According to DFT-HSE06, PtSi4P2 (space group Cm) has a total magnetic moment per atom of 0.00 μB/atom.
According to DFT-r2SCAN, Cs2Al2O(PO4)2 (space group P-1) has a total magnetic moment per atom of 0.00 μB/atom.
At the DFT-r2SCAN level, Na2La2Ti3O10 (space group I4/mmm) shows a rigidity modulus of 67 GPa and a Young's modulus E of 173 GPa.
According to DFT-r2SCAN, Gd2Co5B4 (space group Fmmm) has an average volume per atom of 11.3 Å³/atom.
At the r²SCAN+rVV10 level, PtSbI (space group F-43m) shows a bulk modulus B0 of 29 GPa.
At the optB86b-vdW level, RhO(OH) (space group R3m) shows a crystal density of 6.06 g/cm^3 and a signed distance to the hull of all other phases (positive above) of 55 meV/atom.
According to DFT-r2SCAN, ScAl4CON3 (space group R3m) has a heat of formation of -1.56 eV/atom.
According to DFT-PBE, silver vanadium trioxide (space group Pbcm) has a crystal density of 3.29 g/cm^3, a signed distance to the hull of all other phases (positive above) of 12 meV/atom and an energy of cohesion of 5.14 eV/atom. In the lab, AgVO3 (orthorhombic) shows a density of 5200 kg/m³.
At the r²SCAN+rVV10 level, La2ZrN2S2 (space group I4/mmm) shows a crystal density of 5.75 g/cm^3, a signed distance to the hull of all other phases (positive above) of 22 meV/atom and an energy of cohesion of 6.50 eV/atom.
According to DFT-r2SCAN, cadmium sulphite (space group Pnma) has a heat of formation of -1.35 eV/atom.
At the r²SCAN+U level, Ti2F5 (space group C2/c) shows a heat of formation of -3.50 eV/atom.
At the a learned potential (on structures that it relaxed and DFT didn't) level, sodium monosulfide (space group Pnma) (ion: Na, by: vacancy, directions: 1) shows an Em for Na vacancy migration (ML potential) of 0.14 eV.